Simulation summary

Crystal; System; Functional; Remark; Result
bare tungsten(110); "reaction Mo(C6H6)2 → C12H11Mo* + H* (by C-H scission) at a full inhibitor layer of aniline (bound by aniline → C6H6N* + ½ H2; 2.7 per nm²), 1.48 nm² cell"; rev-vdW-DF2//r2SCAN+rVV10; "not checked against measurements; a structure isn't fully relaxed; the inhibitors move aside, over an unknown barrier"; "transition-state energy (relative to the separated reactants) 0.71 eV; shift of the transition-state energy by the inhibitor (inhibited less uninhibited surface, each at its best site) 3.90 eV; reaction energy (from the separated reactants to the adsorbed products) -0.30 eV"
amorphous HfO₂ with 6.7×10¹⁴ OH/cm²; "reaction O-H* + ZrCp(NMe2)3 → O-Zr(C5H5)(NMe2)2* + HNMe2 (ZrCp(NMe2)3 = (cyclopentadienyl)tris(dimethylamido)zirconium) at a full inhibitor layer of butanethiol (bound by BuSH + OH* → C4H9S* + H2O; 3.3 per nm²), 1.19 nm² cell"; r2SCAN+rVV10; "not checked against measurements; a surface atom is drawn up, over an unknown barrier; from a constrained structure, not a true saddle; one patch of a glass that a learned potential made"; "transition-state energy (relative to the separated reactants) 0.83 eV; activation barrier (from the adsorbed state) 1.64 eV"
bare copper(111); "reaction [C4H7O2]* + Hf(NMe2)4 → NMe2* + [C4H7O2]Hf(NMe2)3* (Hf(NMe2)4 = tetrakis(dimethylamido)hafnium) at a full inhibitor layer of butanoic acid (bound by nPrCOOH → C4H7O2* + ½ H2; 6.1 per nm²), 1.48 nm² cell"; r2SCAN+rVV10; "not checked against measurements; a surface atom is drawn up, over an unknown barrier; from a constrained structure, not a true saddle"; "transition-state energy (relative to the separated reactants) 3.10 eV; activation barrier (from the adsorbed state) 3.70 eV"
pristine (100) surface of TiN; "reaction Ru(tmm)(CO)3 → Ru(tmm)(CO)2* + CO* (Ru(tmm)(CO)3 = tricarbonyl(trimethylenemethane)ruthenium) at a full inhibitor layer of 1-hexyne (bound by BuCCH → C6H9* + ½ H2; 5.6 per nm²), less one molecule per cell,, 1.78 nm² cell"; r2SCAN+rVV10; "not checked against measurements; from a constrained structure, not a true saddle; the top may be a constrained point on the way into the layer"; "transition-state energy (relative to the separated reactants) -0.03 eV; shift of the transition-state energy by the inhibitor (inhibited less uninhibited surface, each at its best site) 0.74 eV"
adsorbate-free (010) face of NiSi (Miller indices referred to the Pnma cell with b shortest); "reaction MoO2Cl2 → MoOCl2* + O* at a full inhibitor layer of (dimethylamino)trimethylsilane (bound by SiMe3(NMe2) → SiC5H14N* + ½ H2; 0.9 per nm²), 1.13 nm² cell"; r2SCAN+rVV10; "not checked against measurements; from a constrained structure, not a true saddle; the slab has a lower form"; "transition-state energy (relative to the separated reactants) -2.92 eV; shift of the transition-state energy by the inhibitor (inhibited less uninhibited surface, each at its best site) -0.46 eV"
bare ruthenium(0001); "reaction Ru(tmm)(CO)3 → C7H5O3Ru* + H* (by C-H scission; Ru(tmm)(CO)3 = tricarbonyl(trimethylenemethane)ruthenium) at a full inhibitor layer of pinacolborane (bound by HBpin → BC6H12O2* + ½ H2; 2.5 per nm²), 1.57 nm² cell"; r2SCAN+rVV10; "not checked against measurements; the inhibitors move aside, over an unknown barrier; the top may be a constrained point on the way into the layer"; "transition-state energy (relative to the separated reactants) 1.11 eV; shift of the transition-state energy by the inhibitor (inhibited less uninhibited surface, each at its best site) 4.74 eV"
amorphous SiO₂ with 4.1×10¹⁴ OH/cm²; "reaction [C6H6O3P]* + Ru(tmm)(CO)3 → [C6H6O3P]Ru(tmm)(CO)2* + CO (Ru(tmm)(CO)3 = tricarbonyl(trimethylenemethane)ruthenium) at a full inhibitor layer of phenylphosphonic acid (bound by PhPO3H2 + OH* → PC6H6O3* + H2O; 3.4 per nm²), 1.45 nm² cell"; rev-vdW-DF2//r2SCAN+rVV10; "not checked against measurements; an unconfirmed saddle; one patch of a glass that a learned potential made; the slab has a lower form"; "transition-state energy (relative to the separated reactants) 1.41 eV; activation barrier (from the adsorbed state) 1.91 eV"
bare amorphous Al2O3; "reaction Ru(tmm)(CO)3 → Ru(tmm)(CO)2* + CO (Ru(tmm)(CO)3 = tricarbonyl(trimethylenemethane)ruthenium) at a full inhibitor layer of aniline (bound by aniline → C6H6N* + H*; 2.7 per nm²), less one molecule per cell,, 1.11 nm² cell"; rev-vdW-DF2//r2SCAN+rVV10; "not checked against measurements; an unconfirmed saddle; one patch of a glass that a learned potential made"; "transition-state energy (relative to the separated reactants) 1.27 eV; activation barrier (from the adsorbed state) 2.13 eV; shift of the transition-state energy by the inhibitor (inhibited less uninhibited surface, each at its best site) 1.07 eV"
native oxide of Co metal (wurtzite CoO(0001) model, 5.7 bridging OH groups per nm²); "reaction O-[C6H11]* + MoO2Cl2 → O-MoOCl2(O[C6H11])* at a full inhibitor layer of 3-hexyne (bound by hexyne + H* → C6H11*; 2.8 per nm²), less one molecule per cell,, 1.40 nm² cell"; optB88-vdW//r2SCAN+rVV10; "not checked against measurements; an unconfirmed saddle; its electronic state is in doubt; this method nearly closes the oxide's gap"; "transition-state energy (relative to the separated reactants) -0.30 eV; activation barrier (from the adsorbed state) 1.90 eV"
bare Mo(110); "reaction [C4H7O]* + MoF6 → F* + [C4H7O]MoF5* at a full inhibitor layer of butanal (bound by butanal → C4H7O* + ½ H2; 5.9 per nm²), 1.54 nm² cell"; optB88-vdW//r2SCAN+rVV10; "not checked against measurements; other bonds change too; the top may be a constrained point on the way into the layer"; transition-state energy (relative to the separated reactants) -0.02 eV
bare cubic TaN(100), distorted; "reaction MoO2Cl2 → MoO2Cl* + Cl* at a full inhibitor layer of pyridine (bound by pyridine → C5H4N* + ½ H2; 5.2 per nm²), 1.54 nm² cell"; r2SCAN+rVV10; "not checked against measurements; the ideal slab's distortion is peculiar to this cell; the reference layer relaxed to a lower form"; "transition-state energy (relative to the separated reactants) 1.47 eV; shift of the transition-state energy by the inhibitor (inhibited less uninhibited surface, each at its best site) 7.39 eV; reaction energy (from the separated reactants to the adsorbed products) 0.20 eV"
β-Si₃N₄(0001) with 6.0 Si-H/nm² and 6.0 NH/nm²; reaction MoF6 → MoF5* + F* (opening one of the surface's Si-N bonds), 1.50 nm² cell; HSE06-D3(BJ)//r2SCAN+rVV10; "r2SCAN+rVV10 missed its lab check on barriers; the path was followed in a higher electronic state"; transition-state energy (relative to the separated reactants) 1.54 eV